{"formula": "Ga-Zn-O in the amorphous phase (Ga:Zn at. ratio 1:5)", "case": "O atom (bonded to 1 Ga and 2 Zn; 1.50 Å from the defect) at interstitial H (charge -1; as a hydroxyl; nearest metals Zn at 2.5 Å, Zn at 2.5 Å, Zn at 2.6 Å, Zn at 2.6 Å and Zn at 2.9 Å)", "xc": "HSE06 on r²SCAN geometries", "remark": "such values missed their lab check; a learned potential made the glass; it may ionize in a larger cell; metals trap two of the electrons, and in HSE06 such forms are almost never as stable as charge +1; includes a lasting rearrangement of the glass", "nuclear quadrupole coupling constant C_Q of ¹⁷O [MHz]": 2.61}
{"formula": "diamond(100)-(2×1), with one H on each dimer atom, after replacing 7.9 H per nm² by F", "case": "reaction H(surface) + 1/2 F2(g) → F(surface) + 1/2 H2(g), 1.01 nm² cell", "xc": "r²SCAN+rVV10", "remark": "this method missed its lab check on metals", "mean energy of reaction for building up this coverage from zero [eV]": -2.09}
{"formula": "diamond cubic Si", "case": "defect pair of a substitutional Au atom and a substitutional B atom, in its lowest form at each charge", "xc": "HSE06", "remark": "the spin is unsure", "relaxation volume in charge state 0 [Å3]": -15.7, "min. slope of formation energy vs. (001) biaxial tensile strain across orientational variants of the defect, charge 0 [meV/%]": 41, "(dE_f/dε_∥)_max over orientations, (001) biaxial strain, tension positive, q = 0 [meV/%]": 281, "strain sensitivity of the defect formation energy under [110] uniaxial tensile stress, signed minimum over orientations (q = 0) [meV/%]": -10, "strain derivative of the defect formation energy for uniaxial stress along [110] (tensile strain positive), charge state 0, maximum over defect orientations [meV/%]": 141}
{"formula": "a-SiO2 terminated by OH at an areal density of 4.1 nm⁻²", "case": "band of the bend of OH bonded to Hf and Si (mixed with the Si-O stretch of OH bonded to Si; one mode per cell) at the reacting site before the step O-H* + O-Hf(OMe)3* → (O)2Hf(OMe)2* + MeOH (earlier: Hf(OMe)4 monomer binds at O-H and loses OMe as MeOH), 1.5 nm² cell", "xc": "rev-vdW-DF2", "remark": "such values missed their lab check in r2SCAN+rVV10; one small patch, and a learned potential made the glass", "band position (harmonic approximation) [cm-1]": 916}